DFT results

We ran r2SCAN on Hf5ZrS8 (Pm) and found that its shear modulus of elasticity is 70 GPa and its modulus of elasticity in tension is 172 GPa.
When the (100) facet of La2Ir3Al9 (Cmcm) is calculated with r2SCAN, the workfunction is 3.62 eV.
We ran HSE06 on ZnCrO4 (I-4) and found that its calculated minimum direct energy gap is 4.06 eV.
When CsY2Hf3N6 (P-3m1) is calculated with r2SCAN, the shear modulus of elasticity is 94 GPa and the modulus of elasticity in tension is 236 GPa.
When Ti10GaSb6 (P-31m) is calculated with r2SCAN, the average volume per atom is 18.4 Å^3/atom.
We ran a hydrogen-like model (on r2SCAN+rVV10's band mass) on a Se dopant on a N site in antiperovskite Mg3AsN (Pm-3m) (remark: a hydrogen-like estimate) and found that its selenium donor binding energy below the conduction band edge with the HSE06 hybrid functional is 0.01 eV and its min(ET − EV, EC − ET) for the deepest defect level in HSE06 is 0.01 eV.
When ScV3O9 (C2/m) is calculated with r2SCAN+U, the E_f is -2.62 eV per atom.
When the (100) facet of InO(NO3) (Aem2) is calculated with HSE06, as a correction to r2SCAN+rVV10, the ionization energy (HSE06) is 9.79 eV and the electron affinity χ calculated with HSE06 is 6.41 eV.
When Ni2Ga2Si (P3m1) is calculated with revTPSS, the E_f is -0.44 eV per atom.
When the (10-14) facet of AgIrO2 (R-3m) is calculated with r2SCAN, the surface formation energy is 0.98 J/m^2.
We ran r2SCAN on Cs2Cd2AsTeCl (I4mm) and found that its volumetric mass density is 4.99 g/cm3, its energy relative to the most stable decomposition products is 13 meV atom⁻¹ and its cohesive energy (E_coh) is 2.51 eV per atom.
We ran r2SCAN on Y3Bi2O (P4/nmm) and found that its shear modulus of elasticity is 38 GPa and its modulus of elasticity in tension is 97 GPa.
We ran r2SCAN on Ba4Sr5B6N12 (P-43m) and found that its shear modulus of elasticity is 32 GPa and its modulus of elasticity in tension is 83 GPa.
We ran the study of adsorption in HSE06+D4 (starting from r2SCAN's structures) on the (100) surface of Mo9Zn7Al20 (C2/m) and found that its H adsorption energy (HSE06+D4) is -0.70 eV, its N adsorption energy (HSE06+D4) is -1.07 eV and its HSE06-D4 adsorption energy of H relative to that of N is 0.37 eV.
When Sb4Te3Se6 (P-3m1) is calculated with HSE06, the calculated minimum direct energy gap is 0.56 eV and the calculated band gap in the presence of spin-orbit coupling is 0.32 eV.
When CaLaNiN (Cmcm) is calculated with r2SCAN, the net magnetization is 0.00 μ_B/atom.
When CuAlPI (R3m) is calculated with HSE06+D3, the calculated minimum direct energy gap is 3.17 eV, the calculated band gap in the presence of spin-orbit coupling is 2.36 eV, the volumetric mass density is 4.54 g/cm3 and the energy relative to the most stable decomposition products is 120 meV atom⁻¹.
When the (001) surface of K2Ti5O10 (Cmcm) is calculated with r2SCAN, the workfunction is 1.19 eV.
When TiTa3Si2 (Cmmm) (ion: Si, by: vacancy, directions: 1) is calculated with a learned potential (on structures that it relaxed and DFT didn't), the Si vacancy migration barrier along the lowest-energy path (machine-learning potential) is 1.39 eV.
When Sn6Nb5Se16 (C2) is calculated with r2SCAN+rVV10, the net magnetization is 0.00 μ_B/atom.
When BaNi2B2 (I4/mmm) is calculated with PBEsol, the shear modulus of elasticity is 39 GPa and the modulus of elasticity in tension is 101 GPa.
We ran RPBE on the (0001) surface of MnNi2InN (P-3m1) and found that its RPBE adsorption energy of O is -0.02 eV, its E_ads of CO (RPBE) is -1.62 eV and its RPBE ΔΔE_ads (O − CO) is 1.60 eV.
We ran r2SCAN on Cu17AlP9 (I-4m2) and found that its average volume per atom is 13.6 Å^3/atom.
We ran HSE06 on Tl2CaTe2 (R-3m) and found that its calculated minimum direct energy gap is 1.70 eV and its calculated band gap in the presence of spin-orbit coupling is 0.85 eV.
We ran DD-r2SCANH with spin-orbit coupling on KBiO3 (R-3) and found that its energy by which the lowest direct gap exceeds the band gap with the DD-r2SCANH functional is 0.08 eV.
When Be8Ge8P15N (P1) is calculated with r2SCAN, the bulk modulus is 94 GPa.
We ran r2SCAN on Lu2O2S (P6_3/mmc) and found that its E_f is -3.45 eV per atom.
When the (105) facet of BiCu2SbSe4 (Pmn2_1) is calculated with r2SCAN+D4, the surface formation energy is 0.40 J/m^2.
When Ba31YO31N (C2/m) is calculated with r2SCAN0, the volumetric mass density is 6.04 g/cm3 and the energy relative to the most stable decomposition products is 23 meV atom⁻¹.
Experimentally, MgAl2O4 (spinel, Fd-3m) has a formation enthalpy of -553.1 kcal/mol, or -3.426 eV/atom (298.15 K, equilibrium). We ran r2SCAN on MgAl2O4 (R-3m) and found that its E_f is -3.10 eV per atom.
We ran r2SCAN+rVV10 on PbY4Te3 (I4/mmm) and found that its E_f is -1.42 eV per atom.
When Mg11RuW12O48 (P2) is calculated with r2SCANh (remark: the magnetic order is undecided), the maximum on-site magnetic moment is 0.98 μB, the magnetisation μ0M is 0.00 T and the energy of the lowest non-ferromagnetic order relative to the ferromagnetic state is -20 meV per magnetic atom.